First-principles data

Formula & Space group & Method & Remark & ΔE$_{f}$ [eV per atom] \\
\hline
Sc$_{6}$GeTe$_{5}$ & C2/m, No. 12 & r2SCAN+SOC & doubtful: it includes the strain energy of another functional's geometry & -1.30 \\
Sr$_{2}$NbN$_{3}$ & C2/c, No. 15 & SCAN+rVV10 & doubtful: it includes the strain energy of another functional's geometry & -1.37 \\